[HSE06 on r2SCAN geometries] am-In₂O₃, In atom (bonded to 6 O at 2.15 to 2.42 Å), defect-free, quenched sample 4 (remark: such values missed their lab check, which had only other elements; a learned potential made the glass): quadrupole coupling C_Q of ¹¹⁵In = 129 MHz
[HSE06 on r2SCAN geometries] low-density a-InGaZnO₄ model with ρ = 5.24 g·cm⁻³, In atom (bonded to 6 O at 2.09 to 2.38 Å), defect-free, quenched sample 8 (remark: such values missed their lab check, which had only other elements; a learned potential made the glass): quadrupole coupling C_Q of ¹¹⁵In = 215 MHz
[LAK on r2SCAN geometries] amorphous oxide of In and Ga in the atomic ratio 1:1, In atom (bonded to 5 O at 2.12 to 2.26 Å), defect-free, quenched sample 4 (remark: such values missed their lab check, which had only other elements; a learned potential made the glass): quadrupole coupling C_Q of ¹¹⁵In = 258 MHz
[r2SCAN meta-GGA] amorphous In-Ga oxide (In:Ga = 1:2), In atom (bonded to 5 O; 2.69 Å from the defect) at an O vacancy (charge +2; the missing O was bonded to 2 In and 1 Ga; nearest metals Ga at 2.1 Å, In at 2.4 Å, In at 2.7 Å, Ga at 3.0 Å and Ga at 3.4 Å) (remark: such values missed their lab check, which had only other elements; a learned potential made the glass; the sign means little, as η is near 1): quadrupole coupling C_Q of ¹¹⁵In = 376 MHz, field-gradient asymmetry η = 0.93
[HSE06 on r2SCAN geometries] a-In–Ga–Zn–O with cation ratio In:Ga:Zn = 5:1:6, In atom (bonded to 4 O; to 6 O without the defect; 2.52 Å from the defect) at interstitial H (charge -1; as a hydroxyl; nearest metals Zn at 2.4 Å, Zn at 2.5 Å, In at 2.5 Å, Zn at 2.5 Å and In at 2.9 Å) (remark: such values missed their lab check, which had only other elements; a learned potential made the glass; metals trap two of the electrons, and in HSE06 such forms are almost never as stable as charge +1; includes a lasting rearrangement of the glass): quadrupole coupling C_Q of ¹¹⁵In = 225 MHz
[r2SCAN with semicore states] amorphous In-Zn oxide (In:Zn = 1:5), In atom (bonded to 6 O at 2.09 to 2.25 Å), defect-free, quenched sample 1 (remark: such values missed their lab check, which had only other elements; a learned potential made the glass): quadrupole coupling C_Q of ¹¹⁵In = -90 MHz
[HSE06 on r2SCAN geometries] amorphous oxide of In and Ga in the atomic ratio 3:1, In atom (bonded to 6 O; 3.06 Å from the defect) at interstitial H (charge -1; as H on metal; nearest metals In at 1.8 Å, In at 2.1 Å, In at 3.1 Å, In at 3.5 Å and In at 3.7 Å) (remark: such values missed their lab check, which had only other elements; a learned potential made the glass; usually not the lowest form at this charge): quadrupole coupling C_Q of ¹¹⁵In = 167 MHz
[LAK on r2SCAN geometries] a-In–Ga–Zn–O with cation ratio In:Ga:Zn = 3:1:1, In atom (bonded to 6 O; 3.72 Å from the defect) at an O vacancy holding one H (charge +1; as H on metal; the missing O was bonded to 3 In; nearest metals In at 2.1 Å, In at 2.1 Å, In at 2.1 Å, Ga at 3.5 Å and In at 3.8 Å) (remark: such values missed their lab check, which had only other elements; a learned potential made the glass): quadrupole coupling C_Q of ¹¹⁵In = 215 MHz
[LAK on r2SCAN geometries] amorphous oxide of In and Ga in the atomic ratio 1:5, In atom (bonded to 5 O at 2.08 to 2.20 Å), defect-free, quenched sample 1 (remark: such values missed their lab check, which had only other elements; a learned potential made the glass): quadrupole coupling C_Q of ¹¹⁵In = 318 MHz
[LAK on r2SCAN geometries] amorphous In-Ga oxide (In:Ga = 2:1), In atom (bonded to 5 O; 2.87 Å from the defect) at interstitial H (charge -1; as H on metal; nearest metals Ga at 1.8 Å, In at 1.8 Å, In at 2.9 Å, Ga at 3.0 Å and Ga at 3.3 Å) (remark: such values missed their lab check, which had only other elements; a learned potential made the glass; usually not the lowest form at this charge): quadrupole coupling C_Q of ¹¹⁵In = 269 MHz
[HSE06 on r2SCAN geometries] a-In–Ga–Zn–O with cation ratio In:Ga:Zn = 4:1:1, In atom (bonded to 4 O; to 5 O without the defect; 3.38 Å from the defect) at an O vacancy (charge +2; the missing O was bonded to 4 In; nearest metals In at 2.2 Å, In at 2.2 Å, In at 2.7 Å, In at 3.4 Å and In at 3.7 Å) (remark: such values missed their lab check, which had only other elements; a learned potential made the glass; includes a lasting rearrangement of the glass; the sign means little, as η is near 1): quadrupole coupling C_Q of ¹¹⁵In = -255 MHz
[r2SCAN meta-GGA] a-In–Ga–Zn–O with cation ratio In:Ga:Zn = 5:1:3, In atom (bonded to 5 O and 1 H; to 6 O without the defect; 2.05 Å from the defect) at an O vacancy holding one H (charge +1; as H on metal; the missing O was bonded to 3 In and 1 Zn; nearest metals Zn at 1.8 Å, In at 2.2 Å, In at 2.3 Å, In at 2.5 Å and In at 3.6 Å) (remark: such values missed their lab check, which had only other elements; a learned potential made the glass): quadrupole coupling C_Q of ¹¹⁵In = -228 MHz, field-gradient asymmetry η = 0.46
[r2SCAN meta-GGA] amorphous oxide of In and Zn in the atomic ratio 1:1, In atom (with a share of the trapped electrons; neighbours O at 2.21, 2.22, 2.24, 2.40 and 2.46 Å; nearest metal Zn at 3.02 Å; 2.93 Å from the defect) at interstitial H (charge -1; as a hydroxyl; nearest metals In at 2.6 Å, Zn at 2.6 Å, In at 2.6 Å, Zn at 2.7 Å and In at 2.9 Å) (remark: such values missed their lab check, which had only other elements; a learned potential made the glass; it may ionize in a larger cell; metals trap two of the electrons, and in HSE06 such forms are almost never as stable as charge +1): quadrupole coupling C_Q of ¹¹⁵In = 187 MHz, field-gradient asymmetry η = 0.23
[r2SCAN meta-GGA] amorphous In-Ga-Zn oxide (In:Ga:Zn = 3:1:2), In atom (bonded to 5 O at 2.07 to 2.28 Å), defect-free, quenched sample 4 (remark: such values missed their lab check, which had only other elements; a learned potential made the glass): quadrupole coupling C_Q of ¹¹⁵In = -295 MHz, field-gradient asymmetry η = 0.80
[LAK on r2SCAN geometries] amorphous In-Ga-Zn oxide (In:Ga:Zn = 2:1:2), In atom (bonded to 5 O; 3.95 Å from the defect) at an O vacancy (charge +2; the missing O was bonded to 2 In and 1 Zn; nearest metals In at 2.3 Å, In at 2.4 Å, Zn at 2.8 Å, In at 2.8 Å and In at 3.1 Å) (remark: such values missed their lab check, which had only other elements; a learned potential made the glass): quadrupole coupling C_Q of ¹¹⁵In = -181 MHz
[LAK on r2SCAN geometries] amorphous In-Ga-Zn oxide (In:Ga:Zn = 2:1:1), In atom (bonded to 6 O; 2.67 Å from the defect) at interstitial H (charge +1; as a hydroxyl; nearest metals Ga at 2.3 Å, Zn at 2.5 Å, In at 2.7 Å, Ga at 2.7 Å and Zn at 2.8 Å) (remark: such values missed their lab check, which had only other elements; a learned potential made the glass): quadrupole coupling C_Q of ¹¹⁵In = -162 MHz
[HSE06 on r2SCAN geometries] amorphous oxide of In and Zn in the atomic ratio 1:2, In atom (bonded to 5 O; 3.92 Å from the defect) at an O vacancy (charge 0; the missing O was bonded to 1 In and 3 Zn; nearest metals In at 1.9 Å, Zn at 2.0 Å, Zn at 2.5 Å, Zn at 2.6 Å and Zn at 3.3 Å) (remark: such values missed their lab check, which had only other elements; a learned potential made the glass; the structure isn't a minimum in HSE06; includes a lasting rearrangement of the glass; the sign means little, as η is near 1): quadrupole coupling C_Q of ¹¹⁵In = 179 MHz
[LAK on r2SCAN geometries] a-In–Ga–Zn–O with cation ratio In:Ga:Zn = 1:3:2, In atom (bonded to 6 O at 2.05 to 2.39 Å), defect-free, quenched sample 7 (remark: such values missed their lab check, which had only other elements; a learned potential made the glass): quadrupole coupling C_Q of ¹¹⁵In = 244 MHz
[LAK on r2SCAN geometries] a-In–Ga–Zn–O with cation ratio In:Ga:Zn = 1:2:1, In atom (bonded to 5 O; to 6 O without the defect; 2.55 Å from the defect) at an O vacancy holding one H (charge -1; as H on metal; the missing O was bonded to 3 In and 1 Ga; nearest metals Ga at 2.3 Å, In at 2.3 Å, In at 2.4 Å, In at 2.5 Å and Zn at 3.1 Å) (remark: such values missed their lab check, which had only other elements; a learned potential made the glass; it may ionize in a larger cell; metals trap two of the electrons, and in HSE06 such forms are almost never as stable as charge +1; includes a lasting rearrangement of the glass): quadrupole coupling C_Q of ¹¹⁵In = 160 MHz
[HSE06 on r2SCAN geometries] amorphous In-Ga-Zn oxide (In:Ga:Zn = 1:1:4), In atom (with a share of the trapped electrons; neighbours O at 2.19, 2.28, 2.34 and 2.63 Å; nearest metal In at 3.36 Å; 1.83 Å from the defect) at an O vacancy (charge 0; the missing O was bonded to 2 In and 2 Zn; nearest metals In at 1.8 Å, In at 2.2 Å, Zn at 2.4 Å, Zn at 3.0 Å and Zn at 3.4 Å) (remark: such values missed their lab check, which had only other elements; a learned potential made the glass; it may ionize in a larger cell): quadrupole coupling C_Q of ¹¹⁵In = 318 MHz, field-gradient asymmetry η = 0.54
[LAK on r2SCAN geometries] a-In–Ga–Zn–O with cation ratio In:Ga:Zn = 10:1:1, In atom (neighbours O at 2.10, 2.14, 2.18 and 2.27 Å; H at 1.90 Å; nearest metal In at 3.27 Å; 1.9 Å from the defect) at an O vacancy holding one H (charge +1; as H on metal; the missing O was bonded to 3 In; nearest metals In at 2.1 Å, In at 2.2 Å, In at 2.3 Å, In at 3.5 Å and In at 3.8 Å) (remark: such values missed their lab check, which had only other elements; a learned potential made the glass): quadrupole coupling C_Q of ¹¹⁵In = 117 MHz, field-gradient asymmetry η = 0.57
[HSE06 on r2SCAN geometries] amorphous In-Zn oxide (In:Zn = 2:1), In atom (bonded to 6 O; 2.26 Å from the defect) at an O vacancy (charge +2; the missing O was bonded to 3 In and 1 Zn; nearest metals Zn at 1.9 Å, In at 2.3 Å, In at 2.6 Å, In at 2.7 Å and In at 3.2 Å) (remark: such values missed their lab check, which had only other elements; a learned potential made the glass): quadrupole coupling C_Q of ¹¹⁵In = 262 MHz
[LAK on r2SCAN geometries] a-In–Ga–Zn–O with cation ratio In:Ga:Zn = 1:1:2, In atom (bonded to 5 O; to 6 O without the defect; 2.42 Å from the defect) at an O vacancy (charge +2; the missing O was bonded to 1 In, 1 Ga and 2 Zn; nearest metals Zn at 2.4 Å, In at 2.4 Å, Zn at 2.6 Å, Ga at 2.8 Å and Ga at 3.6 Å) (remark: such values missed their lab check, which had only other elements; a learned potential made the glass; includes a lasting rearrangement of the glass): quadrupole coupling C_Q of ¹¹⁵In = -335 MHz